{"compound": "HfSiO4", "space_group": "I41/amd", "system": "Sc on Hf's site, charge +1, spin 1, about C1 symmetry, nucleus: O with 1 Si at 1.65 Å and 2 Hf at 2.18 to 2.28 Å, 4.39 Å from the atom with the most spin", "method": "DD-PBE0 on HSE06 geometries", "remark": "a lower, rearranged state exists", "¹⁷O A_iso [MHz]": -19.3, "anisotropic part b of the ¹⁷O hyperfine interaction (A∥ = a_iso + 2b) [MHz]": -19.6, "¹⁷O NQCC [MHz]": 3.27, "∫(ρ↑ − ρ↓) dV over the atom's Voronoi cell [electrons]": 0.231}
{"compound": "CH3CHCH2* on TiSi2(131) (C54 phase, Si/Ti termination, cell with a < b < c)", "method": "rev-vdW-DF2", "remark": "this method missed its lab check on binding energies", "Gibbs adsorption energy within the harmonic approximation at 200 °C and 10 Pa [eV]": 0.07, "Gibbs adsorption energy within the harmonic approximation at 300 °C and 10 Pa [eV]": 0.36, "Gibbs adsorption energy within the harmonic approximation at 400 °C and 10 Pa [eV]": 0.64}